- Ag₂CuNbO₄ [P-6m2, #187], on the lattice of Na2CuNbO4: DFT-PBEsol (remark: doubtful) density of states within about 0.2 eV of the Fermi level 0.295 states/eV per atom